DFT results

Cs3Na2UCl9 [P-3m1] | r2SCAN+U | volume 32.4 Å³/atom
orthorhombic Mg₂AlTaN₄ [Pmn2₁, no. 31] | r²SCAN | gap slope with pressure 15.9 meV/GPa | computed gap slope with log volume -2.36 eV | computed least direct gap slope with log volume -2.43 eV | hydrostatic bulk modulus 148 GPa
MgCdSe2 [Pmn21] | r2SCAN+rVV10 | hole mass (along a) 0.28 m_e | hole mass (along c) 1.9 m_e
monoclinic Nb₂MoSe₆ [C2/m, no. 12] | r2SCAN+rVV10 | quadrupole coupling size (Mo) 5.47 MHz | highest NQR line (Mo) 1.58 MHz